reaction SiH3N(CH3)2* → N(CH3)2* + SiH3* on Ni-terminated δ-Ni2Si(100) (axes b < a < c) precovered with 13.4 Si per nm², 1.05 nm² cell by r2SCAN+rVV10//rev-vdW-DF2 (remark: the same calculation in rev-vdW-DF2 missed its lab check on clean surfaces' barriers; the surface itself rearranges) -> barrier height from the adsorbed reactant to the transition state 0.53 eV, transition-state energy relative to the gas-phase reactant -0.76 eV
Ti(CH3)Cl3* → Ti(CH3)Cl2* + Cl* on Si-terminated C54-TiSi2(111) with 17.6 H/nm² preadsorbed, 1.36 nm² cell by r2SCAN+rVV10//rev-vdW-DF2 (remark: the same calculation in rev-vdW-DF2 missed its lab check on clean surfaces' barriers; the surface itself rearranges; the layer rearranges into a higher form than its reference, and a lower one may exist; it may split as it lands; the layer has a lower arrangement that the search missed; the barrier may be far too high, as the path may not begin at the reactant's lowest pose; the saddle has no imaginary mode on a rigid slab; the search may have missed a lower arrangement of the layer; may include a further rebuilding of the surface) -> barrier height from the adsorbed reactant to the transition state 1.17 eV